{"formula": "Ti2Rh3Sn2", "sg": "R3m", "xc": "DFT (r2SCAN)", "5p-projected electron count per Sn site in the occupied bands": 2.9, "E_F-referenced center of mass of the occupied Sn 5p partial DOS [eV]": -3.85}
{"formula": "orthorhombic ZnBi2O5", "sg": "Pbca", "xc": "DFT (r2SCAN)", "6s-projected electron count per Bi site in the occupied bands": 1.4, "bismuth 6s band centre (filled states only, valence band top at zero) [eV]": -8.75, "6p-projected electron count per Bi site in the occupied bands": 1.2, "bismuth 6p band centre (filled states only, valence band top at zero) [eV]": -3.90, "3d-projected electron count per Zn site in the occupied bands": 9.9, "zinc 3d band centre (filled states only, valence band top at zero) [eV]": -4.55}
{"formula": "orthorhombic KVO9S2", "sg": "P212121", "xc": "DFT (r2SCAN)", "2p-projected electron count per O site in the occupied bands": 4.8, "oxygen 2p band centre (filled states only, valence band top at zero) [eV]": -2.79}
{"formula": "Sr3Al2Sb4", "sg": "C2/c", "xc": "r2SCAN+rVV10", "3p-projected electron count per Al site in the occupied bands": 2.0, "5s-projected electron count per Sb site in the occupied bands": 1.6, "antimony 5s band centre (filled states only, valence band top at zero) [eV]": -9.16, "5p-projected electron count per Sb site in the occupied bands": 4.3, "antimony 5p band centre (filled states only, valence band top at zero) [eV]": -2.15}
{"formula": "rhombohedral Sn7SBr12", "sg": "R-3", "xc": "r2SCAN+rVV10", "5s-projected electron count per Sn site in the occupied bands": 2.0, "tin 5s band centre (filled states only, valence band top at zero) [eV]": -5.49, "5p-projected electron count per Sn site in the occupied bands": 1.5, "3p-projected electron count per S site in the occupied bands": 4.7, "sulfur 3p band centre (filled states only, valence band top at zero) [eV]": -2.88, "4p-projected electron count per Br site in the occupied bands": 5.3}
{"formula": "La2RhCu", "sg": "P21/m", "xc": "DFT (r2SCAN)", "3d-projected electron count per Cu site in the occupied bands": 9.7, "E_F-referenced center of mass of the occupied Cu 3d partial DOS [eV]": -3.30}
{"formula": "triclinic SnCrBeF6", "sg": "P1", "xc": "r2SCAN+U+rVV10", "3d-projected electron count per Cr site in the occupied bands": 4.3, "chromium 3d band centre (filled states only, valence band top at zero) [eV]": -1.41, "5s-projected electron count per Sn site in the occupied bands": 1.7, "tin 5s band centre (filled states only, valence band top at zero) [eV]": -4.58, "5p-projected electron count per Sn site in the occupied bands": 0.8, "tin 5p band centre (filled states only, valence band top at zero) [eV]": -5.43}
{"formula": "LaIrPdSn2", "sg": "P4/nmm", "xc": "DFT (r2SCAN)", "4d-projected electron count per Pd site in the occupied bands": 9.3, "E_F-referenced center of mass of the occupied Pd 4d partial DOS [eV]": -3.17, "5s-projected electron count per Sn site in the occupied bands": 1.3, "E_F-referenced center of mass of the occupied Sn 5s partial DOS [eV]": -7.81, "5p-projected electron count per Sn site in the occupied bands": 2.7, "E_F-referenced center of mass of the occupied Sn 5p partial DOS [eV]": -3.07}
{"formula": "monoclinic RhAsS4", "sg": "C2/m", "xc": "r2SCAN+rVV10", "4d-projected electron count per Rh site in the occupied bands": 7.8, "rhodium 4d band centre (filled states only, valence band top at zero) [eV]": -2.72, "4s-projected electron count per As site in the occupied bands": 1.6, "arsenic 4s band centre (filled states only, valence band top at zero) [eV]": -11.86, "4p-projected electron count per As site in the occupied bands": 2.7, "3p-projected electron count per S site in the occupied bands": 4.4}
{"formula": "monoclinic AgCu3", "sg": "C2/m", "xc": "DFT (r2SCAN)", "3d-projected electron count per Cu site in the occupied bands": 9.8, "E_F-referenced center of mass of the occupied Cu 3d partial DOS [eV]": -2.83, "4d-projected electron count per Ag site in the occupied bands": 9.8, "E_F-referenced center of mass of the occupied Ag 4d partial DOS [eV]": -5.24}
{"formula": "monoclinic UEu2SrO6", "sg": "P21/c", "xc": "DFT (r2SCAN)", "5f-projected electron count per U site in the occupied bands": 2.6, "E_F-referenced center of mass of the occupied U 5f partial DOS [eV]": -2.34, "2p-projected electron count per O site in the occupied bands": 4.8, "E_F-referenced center of mass of the occupied O 2p partial DOS [eV]": -3.80}
{"formula": "ZrFe4Ga", "sg": "F-43m", "xc": "DFT (r2SCAN)", "4p-projected electron count per Ga site in the occupied bands": 2.6, "E_F-referenced center of mass of the occupied Ga 4p partial DOS [eV]": -3.42}